G0W0@ωB97X-D3(BJ)//ωB97X-D3(BJ) predicts that gaseous AlF3(C2H4) (name: (ethylene)trifluoroaluminium) (remark: not checked against measurements) has a binding energy of occupied level 14 (counted from the highest, with levels of like energy grouped) of 36.1 eV.